NiAs-type TiSe (P63/mmc, #194) (+2% (11-20) biaxial strain) was studied in r2SCAN meta-GGA, where its density of states within about 0.2 eV of the Fermi level equals 0.562 states/eV per atom, its energy relative to the unstrained cell equals 8.917 meV/atom and its mean in-plane stress, positive in tension equals 4.387 GPa.
Within HSE06 hybrid DFT, V8Au (I4/mmm, #139) (-2% (001) biaxial strain) is found to have a density of states within about 0.2 eV of the Fermi level of 0.682 states/eV per atom, an energy relative to the unstrained cell of 10.19 meV/atom and a mean in-plane stress, positive in tension of -6.194 GPa.
NbPt3 (Pm-3m, #221) was studied in SCAN, where its density of states within about 0.2 eV of the Fermi level equals 1.246 states/eV per atom and its mean Fermi velocity equals 2.627 10⁵ m/s.
NbCoPtSi2 (I-4m2, #119) was studied in GGA-PBEsol, where its density of states within about 0.2 eV of the Fermi level equals 0.776 states/eV per atom, its shear modulus (Hill average) equals 77.98 GPa, its Young's modulus (Hill average) equals 209.1 GPa, its elastic constant C11 equals 301.1 GPa, its elastic constant C12 equals 172.8 GPa and its elastic constant C13 equals 162.3 GPa.
Within r2SCAN meta-GGA, B3AlP2As2 (R3m, #160) is found to have a density of states within about 0.2 eV of the Fermi level of 0.112 states/eV per atom.
Within GGA-PBEsol, VTiSn2C4 (P3m1) is found to have a density of states within about 0.2 eV of the Fermi level of 0.362 states/eV per atom.
Within GGA-PBEsol, GaB2NSb2 (P3m1) is found to have a density of states within about 0.2 eV of the Fermi level of 0.085 states/eV per atom, a shear modulus (Hill average) of 66.67 GPa, a Young's modulus (Hill average) of 164.6 GPa, an elastic constant C11 of 201.5 GPa, an elastic constant C12 of 62.52 GPa and an elastic constant C13 of 39.20 GPa.
WTa2Mo6 (P-31m, #162) was studied in LAK, where its density of states within about 0.2 eV of the Fermi level equals 0.440 states/eV per atom.